TiRhPtZn in I4̄m2, No. 119, (100) surface plane, d_slab = 10.0 Å by DFT-PBEsol => surface formation energy 2.46 J m⁻²
Ba₂SrAg in Pnma, No. 62, (010) surface plane, d_slab = 5.5 Å by DFT-HSE06 (remark: doubtful: it includes the strain energy of another functional's geometry) => surface formation energy 0.34 J m⁻²
MgFeIr2 in Fm-3m, (110) surface, 8.5 Å film by DFT-HSE06 (remark: doubtful: it includes the strain energy of another functional's geometry) => surface formation energy 2.37 J m⁻²
Ca₅As₄P₄ in C2/m, No. 12, (010) surface plane, d_slab = 12.1 Å by DFT (LDA) (remark: doubtful: it includes the strain energy of another functional's geometry) => surface formation energy 0.70 J m⁻²
Fe4Pt5 in I4/mmm, (110) surface, 22.7 Å film by PET-OMat-S (machine-learned potential) => surface formation energy 2.28 J m⁻²
Ag4Cu3 in C2/m, (001) surface, 22.6 Å film by SCAN+rVV10 (remark: doubtful: it includes the strain energy of another functional's geometry) => surface formation energy 1.30 J m⁻²
Sr₂ZnAl₃ in Cm, No. 8, (010) surface plane, d_slab = 9.4 Å by DFT-r2SCAN => surface formation energy 0.93 J m⁻²
Mg2Cd3S2Se3 in Cm, (010) surface, 6.3 Å film by DFT-HSE06 => surface formation energy 0.44 J m⁻²
Sn₅Se₅S in C2/m, No. 12, (010) surface plane, d_slab = 8.7 Å by WC (remark: doubtful: it includes the strain energy of another functional's geometry) => surface formation energy 0.29 J m⁻²
Mg₃WN₃ in Cmcm, No. 63, (001) surface plane, d_slab = 11.1 Å by vdW-DF-cx (remark: doubtful: it includes the strain energy of another functional's geometry) => surface formation energy 1.35 J m⁻²
In2B2PAs3 in Cm, (010) surface, 5.6 Å film by DFT-r2SCAN => surface formation energy 0.32 J m⁻²
BaYPt2P2 in P-3m1, (11-20) surface, 6.2 Å film by WC (remark: doubtful: it includes the strain energy of another functional's geometry) => surface formation energy 1.33 J m⁻²
NbTi₅C₆ in C2/m, No. 12, (010) surface plane, d_slab = 13.8 Å by DFT-HSE06 (remark: doubtful: it includes the strain energy of another functional's geometry) => surface formation energy 3.95 J m⁻²
LaYNi₂Ge₄ in Amm2, No. 38, (110) surface plane, d_slab = 5.9 Å by DFT-r2SCAN => surface formation energy 1.19 J m⁻²
Ta₂Mo in C2/m, No. 12, (100) surface plane, d_slab = 4.0 Å by r²SCAN+SOC (remark: doubtful: it includes the strain energy of another functional's geometry) => surface formation energy 3.12 J m⁻²
IrAl3 in P42/mnm, (100) surface, 9.8 Å film by MACE-MPA-0 (machine-learned potential) => surface formation energy 1.77 J m⁻²
CeRh₂B₂C in I4/mmm, No. 139, (100) surface plane, d_slab = 3.8 Å by DFT-PBEsol => surface formation energy 2.15 J m⁻²
Mn₂TiS₄ in C2/m, No. 12, (010) surface plane, d_slab = 6.6 Å by DFT-HSE06 (remark: doubtful: it includes the strain energy of another functional's geometry) => surface formation energy 0.13 J m⁻²
MgZr₂N in R3m, No. 160, (112̄0) surface plane, d_slab = 4.9 Å by DFT-HSE06 (remark: doubtful: it includes the strain energy of another functional's geometry) => surface formation energy 1.71 J m⁻²
Sr₂BiF₂ in I4/mmm, No. 139, (101) surface plane, d_slab = 3.9 Å by SOGGA (remark: doubtful: it includes the strain energy of another functional's geometry) => surface formation energy 0.59 J m⁻²
La₃AuS₆ in P1̄, No. 2, (110) surface plane, d_slab = 14.2 Å by HISS+SOC (remark: doubtful: it includes the strain energy of another functional's geometry) => surface formation energy 0.58 J m⁻²
Ti₃Ru in P4/mmm, No. 123, (110) surface plane, d_slab = 4.3 Å by PET-OMAD-S (machine-learned potential) => surface formation energy 1.80 J m⁻²
Ba3Au3Ag2 in Cmcm, (110) surface, 8.8 Å film by MACE-MPA-0 (machine-learned potential) => surface formation energy 0.45 J m⁻²
ZnInSn in F4̄3m, No. 216, (110) surface plane, d_slab = 4.6 Å by r²SCAN+rVV10 => surface formation energy 0.65 J m⁻²